| Compound | Space group | Method | Result | expt. |
|---|---|---|---|---|
| InLiBr4 | I-4 | r2SCAN+rVV10 | total magnetic moment per atom 0.00 Bohr magnetons per atom | - |
| U3ThB8 | P6/mmm | DFT (PBEsol) | average linear CTE at 300 K from full quasi-harmonic PBEsol calculations 5.7 10⁻⁶/K; magnitude ratio of negative to positive mode contributions to the CTE at 300 K (PBEsol) 0.0 % | - |
| TcNb | P4/nmm | r2SCAN meta-GGA | total magnetic moment per atom 0.00 Bohr magnetons per atom | - |
| Pt3Bi2Se6 | P3m1 | r2SCAN meta-GGA | V/N 25.4 Å³/atom | - |
| InAg6Mg | Fm-3m | r2SCAN meta-GGA | V/N 17.9 Å³/atom | - |
| Al3Th | P6_3/mmc | r2SCAN+rVV10 | formation energy from the elements -0.42 eV/atom | formation enthalpy = -26.7 kcal/mol, or -0.289 eV/atom (298 K) |
| Ga8P6Se2S | C222_1 | HSE06 hybrid DFT | calculated electronic band gap 2.44 eV | - |
| 2H-CuYO2 | - | r2SCAN+rVV10 | V/N 15.2 Å³/atom | - |